Calculated properties

Q: What does r2SCAN molecular dynamics give for a recoiling N atom in GaN (P63mc) (wurtzite structure, bonded to 4 Ga, 192-atom cell at 0 K, kicked along [-0.79 -0.21 1 -0.34], 40° from pointing at a bonded neighbour, on a line that passes 1.2 Å from the Ga atom 1.5 Å ahead, one trajectory after a recoil of 42.8 eV)?
A: The E_kin of the PKA at 25.83 fs is 0.84 eV, the E_kin of the PKA at 39.42 fs is 2.71 eV, the E_kin of the PKA at 58.09 fs is 2.00 eV, the E_kin of the PKA at 87.38 fs is 0.90 eV, the E_kin of the PKA at 129.49 fs is 0.51 eV and the E_kin of the PKA at 195.67 fs is 2.07 eV.

Q: What does r2SCAN on r2SCAN+rVV10 geometries give for a C atom (bonded to 2 C and Si) of intact adsorbed SiPh(OMe)3 on amorphous Al2O3 with 7.2 OH per nm² (coverage 0.45 per nm²) (remark: one small patch, and a learned potential made the glass; the surface is metastable, as it has a lower form)?
A: The Bader effective charge of carbon in the ground state is -0.75 e, the net Bader charge of the core-ionized carbon atom, core-hole charge included is -1.50 e and the change in adsorbate Bader electron population from the ground state to the core-hole state (overestimates electron transfer) is 0.08.

Q: What does r2SCAN with a full core hole give for an O atom (of a hydroxyl; neighbours Ga at 1.85 Å (which has 4 O), In at 2.21 Å (6 O); H at 1.000 Å; 1.0 Å from the defect) at interstitial H (charge +1; as a hydroxyl; nearest metals Ga at 2.4 Å, In at 2.6 Å, In at 2.9 Å, Zn at 3.0 Å and Ga at 3.1 Å) in amorphous In-Ga-Zn oxide (In:Ga:Zn = 2:3:1) (remark: such values missed their lab check; a learned potential made the glass; includes a lasting rearrangement of the glass)?
A: The oxygen K-edge absorption threshold shift ΔE relative to the same atom in the absence of the defect is 2.31 eV and the O K-edge XAS spectral centroid relative to that of the same atom in the absence of the defect is 1.58 eV.

Task: estimate the PBEsol on rescaled r2SCAN geometries result for an isolated [100] wire in vacuum, 2.04 nm in diameter, of tetragonal moly disilicide (I4/mmm) (78 atoms per repeat, as Mo26Si52, 300 K, current along the wire) (remark: not checked against measurements; functionals differ widely on its moments; its moments gain little, and may vanish with more k-points).
Answer: ballistic Landauer conductance at μ − EF = -0.2 eV 13.2 G₀, ballistic Landauer conductance at μ − EF = -0.1 eV 14.0 G₀, ballistic Landauer conductance at μ − EF = +0.1 eV 11.3 G₀ and ballistic Landauer conductance at μ − EF = +0.2 eV 9.64 G₀

Task: estimate the HSE06 on r2SCAN geometries result for an O atom (bonded to 3 In and 1 Ga; 3.24 Å from the defect) at an O vacancy holding one H (charge +1; as H on metal; the missing O was bonded to 1 In and 2 Ga; nearest metals Ga at 1.7 Å, In at 2.2 Å, Ga at 2.4 Å, In at 3.2 Å and Ga at 3.6 Å) in amorphous oxide of In and Ga in the atomic ratio 1:2 (remark: such values missed their lab check; a learned potential made the glass).
Answer: NQCC C_Q for ¹⁷O 2.94 MHz

Task: estimate the CCSD(T)//PBE0-D3(BJ) result for the gas-phase reaction HfCl3(O2CH) → HfCl3 + O2CH (remark: not checked against measurements; a large T1 diagnostic; the program warned about an electronic state).
Answer: bond dissociation enthalpy at 298 K 551.8 kJ/mol

Q: What does DFT (PBEsol) give for the band of the symmetric Hf-O stretch of OH bonded to two Hf (mixed with the Hf-O stretch of OH bonded to Hf; one mode per cell) at the reacting site before the step O-H* + HfCl4 → O-HfCl3* + HCl on a-HfO2 terminated by OH at an areal density of 6.7 nm⁻² (1.2 nm² cell) (remark: such values missed their lab check in r2SCAN+rVV10; one small patch, and a learned potential made the glass; less sure, as it couples to atoms that were held)?
A: The ω_harm is 511 cm^-1.

Q: What does RPBE give for Sn diffusion along the Σ7 (21-30)[0001] symmetric tilt grain boundary in hcp Ru (remark: the same calculation in r2SCAN missed its lab check)?
A: The Q along [0001] (formation + migration) is 3.15 eV, the Q along [4-510] (formation + migration) is 4.06 eV, the minimum activation energy over directions, referenced to bulk diffusion is -1.29 eV and the lowest grain-boundary diffusion activation energy relative to bulk, including the segregation energy is -2.80 eV.

Q: What does HSE06 on r2SCAN geometries give for a Zn atom (bonded to 4 O; 3.68 Å from the defect) at an O vacancy (charge +2; the missing O was bonded to 1 In, 1 Ga and 1 Zn; nearest metals In at 2.2 Å, Ga at 2.5 Å, Zn at 2.7 Å, Zn at 2.7 Å and In at 3.5 Å) in a-InGaZnO (In:Ga:Zn = 3:2:1) (remark: such values missed their lab check; a learned potential made the glass; the sign means little, as η is near 1)?
A: The ⁶⁷Zn quadrupole coupling constant (C_Q) is -20.8 MHz.

Q: What does optB88-vdW//rev-vdW-DF2 give for AlClF2 on Al/Ru-terminated RuAl(110) (remark: the same calculation in rev-vdW-DF2 missed its lab check; some starts fell apart, so it may be short-lived)?
A: The energy of adsorption (negative = exothermic) is -2.03 eV and the energy of formation from Al(s), HCl(g), HF(g) and H2(g) is -5.84 eV.

Task: estimate the DFT (r2SCAN) result for a complex of substitutional gallium and substitutional platinum (Ga_Si–Pt_Si) in c-elemental silicon (in its lowest form at each charge).
Answer: charge-state +1 relaxation volume, Fermi level pinned to the valence band edge 1.7 Å^3, trace of the relaxation volume tensor for q = +1, EF at the CBM -1.1 Å^3, sensitivity of the defect formation energy to biaxial tensile strain in the (001) plane, charge state +1, electron chemical potential at the VBM -13 meV/%, minimum ∂E_form/∂ε over orientations, uniaxial tension along [110] with lateral relaxation, charge state +1, Fermi level at Ev -12 meV/% and maximum strain derivative of the defect formation energy over orientations, uniaxial tension along [110], charge state +1, Fermi level at the VBM -1 meV/%

Q: What does r2SCAN with a full core hole give for an O atom (neighbours Ga at 1.87 Å (which has 4 O), Ga at 1.87 Å (4 O), Zn at 1.92 Å (4 O); 3.9 Å from the defect) at an O vacancy (charge 0; the missing O was bonded to 3 Ga; nearest metals Ga at 1.4 Å, Ga at 2.2 Å, Ga at 2.8 Å, Zn at 3.3 Å and Ga at 3.3 Å) in amorphous oxide of Ga and Zn in the atomic ratio 2:1 (remark: such values missed their lab check; a learned potential made the glass)?
A: The oxygen K-edge absorption threshold shift ΔE relative to the same atom in the absence of the defect is 0.50 eV and the O K-edge XAS spectral centroid relative to that of the same atom in the absence of the defect is 0.01 eV.

Task: estimate the r2SCAN with HSE06 band edges + a hydrogenic model with r2SCAN's band mass result for interstitial Na in MgZn3Se4 (P-43m) (an ordered alloy) (remark: a lower state may be missing; the host's gap may be too narrow).
Answer: (0/+1) defect level above the top of the valence band 2.61 eV and donor ionization energy (0/+1) 0.03 eV

Q: What does LDA on r2SCAN+rVV10 geometries give for a free-standing (101) film of 6 cation layers cut from tetragonal (P42/nmc) ZrO2 (indexed on a 3.6 × 3.6 × 5.2 Å cell, with 2 H2O taken up on each face, doped with 1 Al for Zr and 1 interstitial H per 45 Å² cell, dopants in the second cation layer) (remark: not checked against measurements; sensitive to the arrangement of H)?
A: The ΔE_vac(doped) − ΔE_vac(undoped) with ΔE_vac taken as dopant-side face minus far face is -0.12 eV.

Q: What does hybrid DFT (HSE06) give for a complex of nitrogen-site oxygen and aluminum-site scandium (O_N–Sc_Al) in w-aluminium nitride (in its lowest form at each charge) (remark: not checked against measurements)?
A: The ΔEf (q = +1, EF = E_VBM) at a hydrostatic volume change ΔV/V0 = -1.5% is 111 meV, the ΔEf (q = +1, EF = E_VBM) at a hydrostatic volume change ΔV/V0 = +1.5% is -108 meV, the strain-induced shift in formation energy under -2% in-plane biaxial strain on (001), q = +1, EF = E_VBM is 149 meV, the strain-induced shift in formation energy under +2% in-plane biaxial strain on (001), q = +1, EF = E_VBM is -166 meV, the ΔE_form (-1% strain, uniaxial stress ∥ [100], q = +1, EF at VBM, most stable orientation) is 2 meV and the ΔE_form (+1% strain, uniaxial stress ∥ [100], q = +1, EF at VBM, most stable orientation) is -37 meV.

Q: What does HSE06 on r2SCAN geometries give for an O atom (bonded to 3 Ga at 1.83 to 1.95 Å) in amorphous oxide of In and Ga in the atomic ratio 1:5 (defect-free, quenched sample 4) (remark: such values missed their lab check; a learned potential made the glass)?
A: The NQCC C_Q for ¹⁷O is 5.58 MHz.